Calculated properties

Formula, Symmetry, System, Method, Remark, Result
monoclinic In3AlScYTe6, "C2, monoclinic", -, mBEEF, -, "near-Fermi-level density of states (DOS, window half-width ≈ 0.4 eV) 0.176 states/eV per atom; energy of mixing ΔE_mix (reference states: YSc2In3Te6 and YAl2In3Te6, both in space group C2/m) 6.599 meV/atom"
cubic RuNbK2O6, "Fm-3m, cubic", -, HSE06, -, "near-Fermi-level density of states (DOS, window half-width ≈ 0.4 eV) 0.407 states/eV per atom"
Sc5In2Al, Fmmm, "Zn substituting for Al, 1 in 4", PBEsol, doubtful: it relaxed to a cell whose proportions differ from the given one's by over 8%, "near-Fermi-level density of states (DOS, window half-width ≈ 0.4 eV) 1.188 states/eV per atom"
cubic BiNiZr, "F-43m, cubic", "iron replacing nickel, 1 in 8", PBEsol, -, "near-Fermi-level density of states (DOS, window half-width ≈ 0.4 eV) 0.586 states/eV per atom"